First-principles data

Be3CdPo4 (I-42m) | a fit to the RPA's screening (on r2SCAN's bands) | inverse screening length μ: 1.16 Å⁻¹
MgCdHfS4 (Imma) | a fit to the RPA's screening (on r2SCAN's bands) | inverse screening length μ: 1.26 Å⁻¹
AgCuGaBS4 (I-4) | a fit to the RPA's screening (on r2SCAN's bands) | inverse screening length μ: 1.34 Å⁻¹
HgCd2F6 (P-6) | a fit to the RPA's screening (on r2SCAN's bands) | inverse screening length μ: 1.50 Å⁻¹
rhombohedral BiAlO3 (R3c) | a fit to the RPA's screening (on r2SCAN's bands) | inverse screening length μ: 1.42 Å⁻¹
ZnIn2GeN4 (Pmn21) | a fit to the RPA's screening (on r2SCAN's bands) | inverse screening length μ: 1.36 Å⁻¹
SrMg2AlN3 (Pnnm) | a fit to the RPA's screening (on r2SCAN's bands) | inverse screening length μ: 1.32 Å⁻¹
GeSeS (Pc) | a fit to the RPA's screening (on r2SCAN's bands) | inverse screening length μ: 1.19 Å⁻¹
Sc4Se3SCl4 (Cmm2) | a fit to the RPA's screening (on r2SCAN's bands) | inverse screening length μ: 1.24 Å⁻¹
δ-tungstia | a fit to the RPA's screening (on r2SCAN's bands) | inverse screening length μ: 1.33 Å⁻¹
GeOsSe (P21/c) | a fit to the RPA's screening (on r2SCAN's bands) | inverse screening length μ: 1.40 Å⁻¹
CsAg2VSe4 (Ama2) | a fit to the RPA's screening (on r2SCAN's bands) | inverse screening length μ: 1.19 Å⁻¹
Sc3Al5O12 (Ia-3d) | a fit to the RPA's screening (on r2SCAN's bands) | inverse screening length μ: 1.43 Å⁻¹
Al4SiO8 (C2/m) | a fit to the RPA's screening (on r2SCAN's bands) | inverse screening length μ: 1.47 Å⁻¹
B4 magnesium selenide | a fit to the RPA's screening (on r2SCAN's bands) | inverse screening length μ: 1.14 Å⁻¹
cadmium zirconate (CdZrO3) (Pnma) | a fit to the RPA's screening (on r2SCAN's bands) | inverse screening length μ: 1.43 Å⁻¹
thallium(I) orthovanadate (Tl3VO4) (P6_3) | a fit to the RPA's screening (on r2SCAN's bands) | inverse screening length μ: 1.23 Å⁻¹
LiNdS2 (R-3m) | a fit to the RPA's screening (on r2SCAN's bands) | inverse screening length μ: 1.23 Å⁻¹
KTl3F4 (P4/nmm) | a fit to the RPA's screening (on r2SCAN's bands) | inverse screening length μ: 1.23 Å⁻¹
orthorhombic BIBO | a fit to the RPA's screening (on r2SCAN's bands) | inverse screening length μ: 1.47 Å⁻¹
BeSiAs2 (Pna21) | a fit to the RPA's screening (on r2SCAN's bands) | inverse screening length μ: 1.24 Å⁻¹
SrSbO3 (P21/c) | a fit to the RPA's screening (on r2SCAN's bands) | inverse screening length μ: 1.34 Å⁻¹
cubic dysprosium sesquioxide | a fit to the RPA's screening (on r2SCAN's bands) | inverse screening length μ: 1.35 Å⁻¹
K6Li4Ba5Mg5H30 (R-3m) | a fit to the RPA's screening (on r2SCAN's bands) | inverse screening length μ: 1.19 Å⁻¹